We ran rev-vdW-DF2 on ThOI2 (space group R3m) and found that its volume is 28.7 Å³ per atom.

We ran DFT-PBEsol on Sr2Fe3O5 (space group Cmmm) (no spin) and found that its density of states within about 0.4 eV of the Fermi level is 1.201 states/eV per atom and its energy relative to the ferromagnetic start is 558.1 meV per Fe atom.

We ran DFT-PBEsol on Cu2HgGeTe4 (space group Aem2) and found that its density of states within about 0.4 eV of the Fermi level is 0.337 states/eV per atom and its energy relative to the I-42m order is 50.21 meV/atom.

We ran optB88-vdW on Hf3ScBi2As2 (space group P3m1) and found that its density of states within about 0.2 eV of the Fermi level is 0.527 states/eV per atom.

When Pb3STeSe (space group C2/m) ((100)-plane biaxial strain: +2.4%) is calculated with r2SCAN+rVV10, the energy relative to the unstrained cell is 6.712 meV/atom and the mean in-plane stress, positive in tension is 1.462 GPa.

When C18H14O2S2 (space group P-1) is calculated with r2SCANh, the calculated band gap is 1.62 eV.

We ran hybrid DFT (HSE06) on Ba3BiAs4 (space group Immm) and found that its shear modulus (Hill average) is 20.42 GPa, its Young's modulus (Hill average) is 52.47 GPa, its Poisson's ratio (Hill average) is 0.285, its longitudinal speed of sound in a polycrystal is 3.461 km/s, its transverse speed of sound in a polycrystal is 1.897 km/s and its elastic Debye temperature is 195.0 K.

We ran MACE-MPA-0 (machine-learned potential) on Ba4CaO5 (space group I4/m) and found that its lowest optical phonon at the zone centre (negative if imaginary) is -152.3 cm⁻¹.

We ran GLLB-SC on Cd4ZnSTe4 (space group Cm) and found that its calculated smallest direct gap is 1.285 eV.

When FeCoSi (space group Pnma) is calculated with DFT (r2SCAN), the density of states within about 0.4 eV of the Fermi level is 0.625 states/eV per atom, the spin polarisation near the Fermi level is -45.02 % and the largest spin moment on one atom is 2.619 μB.

We ran MACE-MPA-0 (machine-learned potential) on Co4Pd3Ru (space group Immm) and found that its bulk modulus is 189 GPa.

We ran DFT-PBEsol on Al5PAs3Sb (space group Imm2) (remark: doubtful) and found that its hole mass (harmonic mean over directions) is 0.260 m_e.